DFT results

HSE06 with r2SCAN's spin-orbit shift run on ZrSeS on ZrSSe finished: calculated band gap of ZrSSe = 1.376 eV, calculated band gap of ZrSeS = 1.376 eV
HSE06 with r2SCAN's spin-orbit shift run on MoSSe/PdSe₂ vdW heterojunction finished: calculated band gap of PdSe₂ = 2.252 eV, calculated band gap of MoSSe = 1.938 eV
HSE06 with r2SCAN's spin-orbit shift run on HfSe₃/WTeSe vdW heterojunction finished: calculated band gap of WTeSe = 1.493 eV, calculated band gap of HfSe₃ = 1.053 eV
HSE06 with r2SCAN's spin-orbit shift run on WSi₂N₄/HfSe₂ vdW heterojunction finished: calculated band gap of HfSe₂ = 1.132 eV, calculated band gap of WSi₂N₄ = 2.730 eV
HSE06 with r2SCAN's spin-orbit shift run on PtTe2 on WTeS finished: calculated band gap of WTeS = 1.649 eV, calculated band gap of PtTe₂ = 0.646 eV
HSE06 with r2SCAN's spin-orbit shift run on PdS₂/ZrSeS vdW heterojunction finished: calculated band gap of ZrSeS = 1.376 eV, calculated band gap of PdS₂ = 2.214 eV
HSE06 with r2SCAN's spin-orbit shift run on HfS₃/SnS vdW heterojunction finished: calculated band gap of SnS = 2.126 eV, calculated band gap of HfS₃ = 1.937 eV
HSE06 with r2SCAN's spin-orbit shift run on MoSeTe/MoTeS vdW heterojunction (remark: unreliable, as it has next to no gap) finished: calculated band gap of MoTeS = 1.490 eV, calculated band gap of MoSeTe = 1.592 eV
HSE06 with r2SCAN's spin-orbit shift run on PtSSe/PtTe₂ vdW heterojunction finished: calculated band gap of PtTe₂ = 0.646 eV, calculated band gap of PtSSe = 2.111 eV
HSE06 with r2SCAN's spin-orbit shift run on GeS/ZrSe₃ vdW heterojunction finished: calculated band gap of ZrSe₃ = 1.222 eV, calculated band gap of GeS = 2.380 eV
HSE06 with r2SCAN's spin-orbit shift run on WTeS/WSe₂ vdW heterojunction finished: calculated band gap of WSe₂ = 1.720 eV, calculated band gap of WTeS = 1.649 eV
HSE06 with r2SCAN's spin-orbit shift run on PtSTe/WSi₂N₄ vdW heterojunction finished: calculated band gap of WSi₂N₄ = 2.730 eV, calculated band gap of PtSTe = 1.230 eV
HSE06 with r2SCAN's spin-orbit shift run on MoₓW₁₋ₓS₂ (x = 0.75)/MoTe₂ vdW heterojunction finished: calculated band gap of MoTe₂ = 1.367 eV, calculated band gap of Mo₀.₇₅W₀.₂₅S₂ = 2.064 eV
HSE06 with r2SCAN's spin-orbit shift run on MoSTe on MoSe2 finished: calculated band gap of MoSe₂ = 1.795 eV, calculated band gap of MoSTe = 1.490 eV
HSE06 with r2SCAN's spin-orbit shift run on HfS₂/HfSe₂ vdW heterojunction finished: calculated band gap of HfSe₂ = 1.132 eV, calculated band gap of HfS₂ = 2.007 eV
HSE06 with r2SCAN's spin-orbit shift run on WSTe/MoTeSe vdW heterojunction finished: calculated band gap of MoTeSe = 1.592 eV, calculated band gap of WSTe = 1.649 eV